When TiSiC2 (P63mc) is calculated with TASK, the harmonic mean of the directional hole effective masses is 0.706 m_e.
When NaLaIn2I6 (R3) is calculated with LAK, the harmonic mean of the directional hole effective masses is 1.385 m_e.